Compound & Symmetry & Case & Theory & Remark & Result \\
\hline
amorphous In-Ga-Zn-O (In:Ga:Zn = 1:4:1) & - & Ga atom (with a share of the trapped electrons; neighbours O at 1.87, 1.94 and 1.95 Å; nearest metal Ga at 2.46 Å; 1.35 Å from the defect) at an O vacancy (charge 0; the missing O was bonded to 3 Ga; nearest metals Ga at 1.4 Å, Ga at 1.7 Å, Ga at 2.0 Å, Ga at 3.3 Å and Ga at 3.7 Å) & HSE06 ΔSCF on r²SCAN geometries & not checked against measurements; a learned potential made the glass; includes a lasting rearrangement of the glass & core-electron binding energy shift ΔCEBE of Ga 2p from the Ga mean in the defect-free film -0.14 eV \\
ZnO (wurtzite), Al content 4.17% of cation sites, compensating cation vacancies 2.08% of cation sites & - & stress-free, one quasi-random Zn45Al2O48 cell & HSE06 & not checked against measurements & low-frequency dielectric constant for E ⊥ c, clamped cell 8.14; ε_zz (static, z ∥ c) at constant strain 8.99 \\
bimolecular oxidative-addition reaction between CoCl2(g) and N2H4(g) producing Co(NH2)2Cl2(g) & - & - & PW6B95-D3(BJ)//ωB97X-D3(BJ) & the same calculation in ωB97M-V missed its lab check on transition metals' reaction enthalpies; a ground state's spin is unsure & Δ_rH(298 K) 36.8 kJ/mol \\
reaction Al(CH3)3* → Al(CH3)2* + CH3* on Al-terminated D0₂₃-ZrAl3(110) & - & - & harmonic transition-state theory on optB88-vdW//rev-vdW-DF2 & the same calculation in rev-vdW-DF2 missed its lab check on barriers; it probably has a faster way to split; further bonds break past the saddle & log10 k_fwd (s⁻¹) at 200 °C 12.6; log10 k_fwd (s⁻¹) at 300 °C 12.6; log10 k_fwd (s⁻¹) at 400 °C 12.7; log10 of the reverse rate constant in s⁻¹ at 300 °C, per site at unit coverages 11.6; log₁₀ of the surface reaction probability per collision from the gas phase at 300 °C 0.0 \\
bare Ir(111) & - & Cl atom (in Cl4Ta; bonded to Ta, and to Ir of the surface; one of 3 alike) of the adsorbed product of the step TaCl5 → TaCl4* + Cl*, coverage 0.98 per nm² & RPBE ΔSCF on r²SCAN+rVV10 geometries & not checked against measurements; the product may have lower forms & ΔE_B(Cl 2p3/2) + Φ(adsorbate-free surface), relative to the average over 5 Cl bonded to Ta in gaseous TaCl5 -1.79 eV \\
ZrSiO4 & I41/amd & La on Zr's site next to interstitial H, charge -1, spin 1/2, about C1 symmetry, nucleus: Si with 4 O at 1.59 to 1.68 Å, 3.94 Å from the atom with the most spin & HSE06 & this charge is never the stable one; the isotropic part lacks core polarization & weakest principal silicon-29 hyperfine coupling -5.54 MHz; median-magnitude eigenvalue of A(²⁹Si) -5.60 MHz; silicon-29 hyperfine interaction along the principal axis of strongest coupling -7.00 MHz \\
ruthenium (Ru) & P6_3/mmc & C-O interstitial pair, 96-site supercell, 2.19 Å apart, sharing 3 host neighbours, C beside 6 Ru, O beside 4 Ru & r2SCAN & not checked against measurements; may not be converged with the cell's size & pair binding energy (positive when binding is favorable) -1.503 eV \\
bare (110)-oriented RuO2 surface & - & ordered monolayer of the amine C18H39N (R-NH2 → RNH2*, R = octadecyl), 3.4 molecules per nm², 2 per cell & rev-vdW-DF2 & r2SCAN+rVV10's magnetism here may be an artefact; without spin, though the layer may be magnetic & number of tail bonds in the gauche conformation 0 per cell; mean number of surface anchoring bonds 1 per molecule; average adsorbate–substrate bond length d(N–Ru) 2.19 Å \\
O vacancy with one H inside, in amorphous InSbO (cation ratio In:Sb = 5:1) & - & charge 0, with H bonded to Sb at 2.05 Å, In at 2.14 Å, and 2.43 Å from the nearest O & r2SCAN & a learned potential made the glass & H Bader charge -0.40 e \\
SiO2(101) (α-cristobalite, 4.9 single silanols/nm²) & - & reaction O-H* + SiH3(NEt2) → O-SiH3* + HNEt2 (first ligand exchange), 1.63 nm² cell & r²SCAN+rVV10 & this method missed its lab check on barriers & reaction barrier with respect to the adsorbed initial state 0.27 eV; ΔE‡ relative to separated reactants -0.56 eV; activation barrier for the reverse reaction, starting from the adsorbed products 0.82 eV; maximum rise in energy from any state to a later one on the full reaction and desorption profile 0.74 eV \\
In2O3 (Ia-3) with Bi on 6.25% of the In sites (1.9×10²¹ cm⁻³) & - & periodic array of neutral dopants, site beside 6 O, at the undoped r2SCAN lattice, site symmetry -3, no spin-orbit coupling & r2SCAN & not checked against measurements; another form is close in energy, and other methods may prefer it & computed mean energy of the in-gap dopant band (VBM = 0) 0.99 eV; computed lowest energy of the dopant-induced band in the gap, referenced to the top of the valence band 0.51 eV; computed top of the impurity band in the band gap, measured from the valence band maximum 1.09 eV; in-gap impurity band (IB) occupancy 100 %; projection of the in-gap impurity band onto the Bi atom 24 %; proportion of the impurity-induced gap states on the bismuth atom's nearest neighbours 60 % \\
gas-phase formation of ScH2Cl and BH2Cl from ScHCl2 and BH3 via ligand exchange & - & - & ωB97X-D3(BJ) & - & ΔS_r(T = 298 K, P = 1 bar) 11.5 J/(mol K); vibrational zero-point term in Δ_rH -4.3 kJ/mol \\
amorphous In-Ga-Zn-O (In:Ga:Zn = 2:3:1) & - & 102 O atoms, defect-free, quenched sample 7 & r2SCAN & not checked against measurements; a learned potential made the glass & average initial-state O 1s binding energy shift of the 3 atoms bonded to 2 In and 1 Zn, relative to the average over all O atoms -0.23 eV; average initial-state O 1s binding energy shift of the 4 atoms bonded to 3 In and 1 Zn, relative to the average over all O atoms 0.13 eV; average initial-state O 1s binding energy shift of the 24 atoms bonded to 1 In and 2 Ga, relative to the average over all O atoms 0.09 eV; initial-state O 1s core-level shift (CLS) averaged over the 8 sites bonded to 1 In, 2 Ga and 1 Zn and referenced to the mean binding energy of all O sites 0.35 eV; initial-state O 1s core-level shift (CLS) averaged over the 12 sites bonded to 1 In, 1 Ga and 1 Zn and referenced to the mean binding energy of all O sites -0.25 eV \\
ZrO2 (Pca2₁) & - & (011) film at 0% biaxial strain, uniform polarization reversal through the tetragonal structure & HSE06 on r²SCAN+rVV10 geometries & - & computed band gap (at the transition state) 5.85 eV \\
alpha-alumina & - & pair made of oxygen-site chlorine and oxygen-site fluorine, charge +1, spin 1/2, about C1 symmetry, nucleus: O with 4 Al at 1.85 to 1.98 Å, 1.85 Å from the atom with the most spin & HSE06 & this charge is never the stable one & ¹⁷O hyperfine coupling (A_xx + A_yy + A_zz)/3 -55.2 MHz; anisotropic ¹⁷O hyperfine coupling constant b (A∥ = a + 2b) -3.61 MHz; C_Q(¹⁷O) 2.69 MHz; EFG asymmetry parameter η 0.33; spin density integrated over the atom's Voronoi cell 0.031 electrons; PAW-sphere s spin population of the atom 0.006 electrons \\
ScF3(100) at its fivefold site & - & ligand transfer F* + SiCl4 → Cl* + SiFCl3, which hands Cl to a top Sc atom (originally bonded to 5 F), 1.62 nm² cell & RPBE//r²SCAN+rVV10 & r2SCAN+rVV10 missed its lab check on barriers; a more strongly bound state lies off this path & effective activation energy E_a,eff (largest uphill climb from any state to a later one, desorption included) 0.96 eV \\
β-silicon nitride & - & phosphorus in an interstitial position, charge +2, 1 unpaired electron, no free-carrier scattering, 1e20 defects/cm³ & r²SCAN + T-matrix and Boltzmann transport & this method missed its lab check on dopants that give free carriers; the defect's scattering is probably a little low; leaves out scattering by the defect's spin or reorientation; this method makes the pure crystal's conductivity far too high & mean phonon relaxation rate due to defect scattering at 2 THz 1.2 ns⁻¹; mean phonon relaxation rate due to defect scattering at 3 THz 18 ns⁻¹; mean phonon relaxation rate due to defect scattering at 4 THz 110 ns⁻¹; mean phonon relaxation rate due to defect scattering at 6 THz 77 ns⁻¹; mean phonon relaxation rate due to defect scattering at 8 THz 110 ns⁻¹; mean phonon relaxation rate due to defect scattering at 12 THz 96 ns⁻¹ \\
La2Si2O7 glass & - & one H2O molecule, at one cell's bottleneck, in a ring of 3 La, 1 Si and 4 O atoms, centred 1.66 Å from the nearest atom of the undisturbed glass, closest contact H to O 1.40 Å & r²SCAN on r²SCAN+rVV10 geometries & not checked against measurements; a learned potential made the glass; bonds of the glass change; for the intact gas, which may also react with the glass & percolation barrier for permeation through the glass, measured from the free gas 0.97 eV \\
gaseous ZrCl4(NH3) & - & name: amminetetrachlorozirconium & CCSD(T)//ωB97X-D3(BJ) & not checked against measurements & IP_vert 11.17 eV; adiabatic ionization energy 10.11 eV; vertical electron affinity (VEA) 0.70 eV; adiabatic electron affinity (AEA) 1.23 eV; VDE of the anion 1.69 eV \\
wurtzite zinc oxide & P6_3mc & zinc-site iridium & r²SCAN with HSE06 band edges & - & no-phonon line energy for hole trapping by the defect in charge state +1 1.57 eV; lattice relaxation energy for hole capture by the +1 charge state 0.89 eV; average phonon energy for hole capture in charge state +1 53 meV; lower-bound estimate of the Huang–Rhys parameter S for hole trapping in charge state +1 16.8; classical barrier height E_b for nonradiative h⁺ capture at q = +1 0.13 eV; spectral width of the emission at room temperature (h⁺ capture, initial q = +1) 0.58 eV \\
orthorhombic Hf0.5Zr0.5O2(100) on amorphous SiO2 & - & O vacancy with added 2 H (charge +4; 0.7 Å into the amorphous SiO2 from the interface; nearest its centre are O at 1.1 Å, Si at 1.5 Å and O at 1.6 Å) in a stack & PBEsol on HSE06 geometries & atoms' shifts narrowly missed their lab check; one small model of the interface; the alloy is an ordered stand-in; the passivant doesn't stay bonded at the defect & defect-induced O 1s BE shift in the initial-state approximation (one atom, 3.9 Å from the defect center) 1.10 eV; initial-state O 1s BE shift due to the defect for the atom with the lower of 2 distinct values 4.0 Å from its center 0.93 eV; defect-induced O 1s XPS binding energy shift in the initial-state approximation for the one atom of the higher-valued of 2 types located 4.0 Å from the center of the defect 1.28 eV; defect-induced O 1s BE shift in the initial-state approximation (one atom, 4.4 Å from the defect center) 1.04 eV; defect-induced O 1s BE shift in the initial-state approximation (one atom, 4.5 Å from the defect center) 0.90 eV; defect-induced O 1s BE shift in the initial-state approximation (one atom, 4.7 Å from the defect center) 0.82 eV \\
yttrium and tungsten co-doped Hf0.5Zr0.5O2, monoclinic P21/c polymorph, 6.25% and 3.12% of cation sites respectively & - & stress-free, one quasi-random Zr15Hf14Y2WO64 cell & LDA & not checked against measurements & relative energy (polar Pca2_1 phase = 0) -36.0 meV per formula unit \\
amorphous In-Ga-Zn oxide (In:Ga:Zn = 2:1:3) & - & Zn atom (neighbours O at 1.93, 2.03, 2.09 and 2.09 Å; H at 1.74 Å; nearest metal Zn at 3.04 Å; 1.74 Å from the defect) at interstitial H (charge -1; as H on metal; nearest metals Zn at 1.7 Å, In at 1.8 Å, Zn at 2.7 Å, Zn at 2.8 Å and Zn at 3.0 Å) & r2SCAN & not checked against measurements; a learned potential made the glass; usually not the lowest form at this charge; includes a lasting rearrangement of the glass; without the cell's charged background, about 0.2 eV higher per unit of positive charge; with the core hole its sign may differ & initial-state ΔBE(Zn 1s) vs. the Zn mean in the defect-free film -0.23 eV; initial-state ΔBE(Zn 1s) vs. the same atom without the defect 0.06 eV \\
silicon dangling bond with two Si neighbors and one O neighbor, near the interface between Si(001) and HfO2 & - & 0.6 Å into the Si from interface 2, the lower (001) face of Si against HfO2, total charge 0, reaction: Si• + HCl → Si-Cl + H & HISS & one path at one site in one model; the released atom ends up bonded, not free; not checked against measurements & final-state energy relative to the isolated neutral dangling bond and gas-phase HCl -0.08 eV \\
4H-SiC & P63mc & Al on C's site, 4H polytype, hexagonal (h) C site, charge +4, 1 unpaired electron, Al relaxed off the site, like an interstitial beside a vacancy & r2SCAN & rough, as its electronic state depends on the k-points & off-centre shift of aluminum relative to the lattice site 1.57 Å \\
bulk Si (Fd-3m) containing O_Si defects at a site fraction of 1.56% (7.7×10²⁰ cm⁻³) & - & periodic array of neutral dopants, at the undoped r2SCAN lattice, site symmetry mm2, no spin-orbit coupling & r2SCAN & not checked against measurements & computed mean energy of the in-gap dopant band (VBM = 0) 0.66 eV; computed lowest energy of the dopant-induced band in the gap, referenced to the top of the valence band 0.47 eV; computed top of the impurity band in the band gap, measured from the valence band maximum 0.89 eV; in-gap impurity band (IB) occupancy 0.0 %; projection of the in-gap impurity band onto the O atom 2 %; proportion of the impurity-induced gap states on the oxygen atom's nearest neighbours 47 % \\
aqueous Si-N acid hydrolysis of SiF3-NHSiF3 (SiN cluster model) with H3O⁺ & - & 3 further explicit waters, etchant at 1 mol/L, associative path & ωB97M-V/SMD//B3LYP-D4 & this method missed its lab check; probably too high, as the hydronium must stay beside the bond & relative Gibbs energy of the pre-reactive complex (25 °C, separated reactants as zero) 31.7 kJ/mol; free energy of the Si–O bond-forming transition state TS1 relative to the isolated reactants at 25 °C 40.6 kJ/mol; ΔG of the first intermediate (adduct) vs. separated reactants at 25 °C 32.8 kJ/mol; ΔG(separated reactants → adduct Int2) at 25 °C 37.6 kJ/mol; ΔG(separated reactants → H-transfer TS3) at 25 °C 49.6 kJ/mol; ΔG(separated reactants → adduct IM3) at 25 °C 21.4 kJ/mol \\
the transition state of the gas-phase ligand exchange Sn(CH3)4 + Si2H6 → SnH(CH3)3 + CH3SiH2SiH3 & - & singlet path & ωB97X-D3(BJ) & - & bond-forming Si···C distance 2.17 Å; MBO(Si···C) for the bond being formed 0.63 \\
one additional Br atom incorporated in an amorphous Ta36Si14N50 matrix & - & mean over cells, no tunneling & RPBE + harmonic transition-state theory on rescaled r²SCAN geometries and vibrations & not checked against measurements; a most stable site has a host atom moved to another place, and a lower one may have been missed; one hop may have a higher saddle; an unconverged hop may be higher; mostly host atoms move at a saddle, so the prefactor is poor; leaves out a cell with no converged saddle; for H in metallic glasses such barriers are mostly above the measured ones; a learned potential made the glass; may be off by several orders of magnitude & log10 diff. coeff. (m²/s) at 25 °C -78.7; log10 diff. coeff. (m²/s) at 100 °C -64.4; log10 diff. coeff. (m²/s) at 400 °C -39.0 \\
the reaction Ir(CO)* → Ir* + CO* on Si-terminated IrSi(011) (axes b < a < c) precovered with 15.3 Si per nm² & - & 1.57 nm² cell & rev-vdW-DF2 & this method missed its lab check on clean surfaces' barriers; the surface itself rearranges; the layer rearranges into a lower form than its reference; an adsorbed state may be short-lived; the barrier may be far too high, as the path may not begin at the reactant's lowest pose; the layer is metastable; only an estimate, as no saddle converged & activation energy from the adsorbed reactant 0.49 eV \\
tungsten disilicide (WSi2) & I4/mmm & P bound to the Si vacancy, P next to 5 W and 9 Si, including the vacancy's formation, P taken from P2 gas, removed Si referred to the pure element & PBEsol on rescaled r²SCAN geometries & not checked against measurements; vacancy energies converge slowly with the cell's size in this crystal & solution energy E_sol excluding zero-point energy -0.76 eV; E_sol incl. r2SCAN ZPE -0.73 eV \\
wurtzite aluminum nitride & P6_3mc & pair made of aluminum-site gallium and a nitrogen-site vacancy, net spin 0 μB at charge -1 and 1 μB at charge -2, in a metastable form at charge -1 & DD-r²SCAN & - & configuration coordinate displacement ΔQ for the -1/-2 transition 2.50 amu^½ Å; maximum displacement of any atom between the q = -1 and q = -2 geometries 0.21 Å \\